vdW-DF-C09 predicts that the CaAg₃Ga₃(010) surface (P2₁/m) (film thickness 8.7 Å) has a work function Φ of 3.70 eV.
HSE12s predicts that a Ni atom occupying a Pt lattice site in a sheet of PtPdTe₃S (site fraction 1/4) (remark: doubtful) has a work function Φ of 4.48 eV.